Simulation summary

Crystal  Symmetry  Case  Functional  Ionization energy [eV]
ordered Hg0.4Zn0.6Se  Imm2, orthorhombic  (100)-oriented surface, 4.1 Å thin film  HSE06  6.17
rubidium sodium cadmium oxide RbNaCdO2  -  film with its surfaces parallel to the (001) planes, around 7 Å in thickness, indices relative to the ordered structure's axes  HISS  4.89
In5N2AsSb2  Cm, monoclinic  (010)-oriented surface, 8.0 Å thin film  r²SCAN  5.02
Cs2AgCl7  I4/mmm  (010) surface, 11.3 Å film  PBEsol+D3(BJ)  6.52
rubidium lithium rhodium bromide Rb2LiRhBr6  P-3m1, trigonal  (10-10)-oriented surface, 18.9 Å thin film  HSE06  6.34
tin zinc oxide SnZnO2  P-1, triclinic  (001)-oriented surface, 4.4 Å thin film  LDA  5.65
potassium manganese hydride K2MnH6  Fm-3m, cubic  (110)-oriented surface, 11.4 Å thin film  PBEsol  5.35
Sc2MoO6  P42/mnm  (001) surface, 4.6 Å film  SCAN+rVV10  4.68
gadolinium sesquisulfide (Gd2S3)  Pnma, orthorhombic  (001)-oriented surface, 22.6 Å thin film  HSE06  4.74
GeSc2Te4  I-4m2, tetragonal  (100)-oriented surface, 5.8 Å thin film  LDA  5.24
francium thallium chloride FrTl2Cl3  I4/mmm, tetragonal  (100)-oriented surface, 9.4 Å thin film  rev-vdW-DF2  5.54
ScCuSSe  C2/m, monoclinic  (001)-oriented surface, 11.7 Å thin film  HSEsol  5.51
hafnium tin platinum selenide HfSnPtSe6  -  Pb replacing Sn in a sheet, on 1 of 4 sublattice sites  r2SCAN+rVV10  6.06
WMo2S4Te2  Cm  sheet, 2 layers  HISS+SOC  5.53
yttrium(III) bromide (YBr3)  -  two-dimensional (2D) nanosheet  LDA  7.51
K5H4F  Immm  (100) surface, 3.9 Å film  MGGAC  3.98
lithium magnesium titanium oxide Li2MgTiO4  I-4m2, tetragonal  (100)-oriented surface, 4.0 Å thin film  PBEsol  5.76
CuNbO3  P-1  (010) surface, 9.0 Å film  PBEsol  5.46
ordered Hf0.5Ti0.5S2  C2/m, monoclinic  two-dimensional (2D) nanosheet, 3-layer stack  HISS  7.03
HgSn3SbP  P2_1/m, monoclinic  (010)-oriented surface, 4.0 Å thin film  PBEsol  4.40
rubidium potassium magnesium hydride RbKMgH4  I4mm, tetragonal  (100)-oriented surface, 4.1 Å thin film  sX-LDA  4.07
scheelite scandium vanadate  -  (001)-oriented surface, 5.3 Å thin film  HSE06  8.98
CsCrTe2  R-3m  (11-20) surface, 8.3 Å film  HSEsol  3.81
potassium indium bromide K3InBr4  I4/mmm, tetragonal  (100)-oriented surface, 13.1 Å thin film  LDA  5.05